With r2SCAN-D4/SMD//B3LYP-D4 with no outer waters, we obtain for the aqueous conversion of [WO2(C2H4NO2)(OH)2]⁻ (distorted octahedral, singlet, ligand bound by 1 amine N and 1 carboxyl O) to [WO3(C2H4NO2)]⁻ (trigonal bipyramidal, singlet, ligand bound by 1 amine N and 1 carboxyl O) (balanced by liquid water; ligand, in any protonation state: glycinate) (remark: not checked against measurements) a change in standard Gibbs free energy at 25 °C of 17.5 kJ/mol.
With CCSD(T)//ωB97X-D3(BJ), we obtain for the gas-phase formation of Ta(SiHCl2)Cl4 and HCl from TaCl5 and SiH2Cl2 by silylation (remark: not checked against measurements) an enthalpy of reaction at 298 K of 114.5 kJ/mol.
Calculations on an ordered monolayer of the alkyne C12H5F17 (Si-H* + R-C≡CH → Si-CH=CHR*, R = 1H,1H,2H,2H-perfluorodecyl) on Si(100)-(2×1), with one H on each dimer atom (3.38 molecules per nm², 2 per cell) with BEEF-vdW on rev-vdW-DF2 geometries (remark: this kind of calculation missed its lab check; such changes were mostly too negative) yield a vacuum level shift ΔE_vac on coating, excluding band bending of 0.83 eV.
With ωB97M-V//ωB97X-D3(BJ), we obtain for gaseous NbF4(NCO) (name: tetrafluoro(isocyanato)niobium) an energy of the relaxed cation relative to the cation at the neutral geometry of -1.49 eV and an E(anion, optimized) − E(anion, neutral geometry) of -0.72 eV.
Calculations on the aqueous conversion of [Mg(C6H4O2)(H2O)4] (octahedral, singlet, ligand bound by 2 phenolic O) to [Mg(C6H4O2)(H2O)3] (trigonal bipyramidal, singlet, ligand bound by 2 phenolic O) (balanced by liquid water; ligand, in any protonation state: catecholate) with ωB97M-V/SMD//B3LYP-D4 with no outer waters (remark: not checked against measurements) yield a change in standard Gibbs free energy at 25 °C of 6.0 kJ/mol.
With HSE06 on r2SCAN geometries, we obtain for the anti-phase boundary on the (110) plane in GaSb in F-43m (in-plane biaxial strain of −2% (negative = compressive)) (remark: not checked against measurements) a fault energy per unit area of 228 mJ/m².
Calculations on the reaction MoF5(SH)(g) + e⁻ → MoF4(SH)⁻(g) + F(g) with B2GP-PLYP-D3(BJ)//ωB97X-D3(BJ) (remark: not checked against measurements) yield a thermochemical threshold at 0 K of 0.29 eV.
With HSE06 on r2SCAN+rVV10 geometries, we obtain for B3 (zinc blende) Al0.75Sc0.25N with compensating vacancy fractions of 4.17% on the cation site and 4.17% on the N site (cell and ions relaxed to zero stress, single Al34Sc12N46 SQS cell) (remark: not checked against measurements) a valence-band maximum relative to that of the wurtzite phase, aligned at the anions of 0.26 eV and a CBO with respect to the wurtzite phase (anion-aligned, positive if higher than in wurtzite) of -0.58 eV.